Computed values

At the rev-vdW-DF2 level, the reaction Ru(tmm)(CO)3* → Ru(CH2C(CH)CH2)(CO)3* + H* on Ru(10-15) (tmm: trimethylenemethane) (remark: this method puts whole depositions too far uphill) shows an energy of reaction with all species adsorbed separately of -0.66 eV.

According to rev-vdW-DF2 on r²SCAN+rVV10 geometries, the reaction Al-O + HCl → Al-Cl + H-O of one molecule with one Al-O bond in Al$_{2}$O$_{3}$ glass (averaged over 3 representative bonds) (remark: the same calculation in r2SCAN+rVV10 missed its lab check on reaction energies; a learned potential made the glass; the search is unsure in glasses with a metal; many such bonds gave no path; at some sites the attacked bond doesn't fully break) has a reaction energy relative to the gas-phase molecule and the pristine glass (negative = exothermic) of 2.88 eV.

At the RPBE//rev-vdW-DF2 level, the decomposition of adsorbed Al(acac)I into adsorbed AlI and adsorbed acetylacetonate on Al$_{3}$Sc(111) with Al/Sc termination (acac: acetylacetonate) (remark: this method puts whole depositions too far uphill) shows an energy of reaction with all species adsorbed separately of -0.24 eV.

At the optB88-vdW//rev-vdW-DF2 level, the reaction CH3C(CH)O* → CH3CCH* + O* on Mo(110) (remark: not checked against measurements) shows an energy of reaction with all species adsorbed separately of -2.29 eV.